First-principles data

Formula, Symmetry, System, Method, Ionization potential [eV]
(110)-oriented CdMgRb₂F₆ surface, Fm3̄m, 6.0 Å film, HSE06 hybrid DFT, 8.24
(100)-oriented GaIn₄N₅ surface, Imm2, 3.4 Å film, r2SCAN meta-GGA, 5.44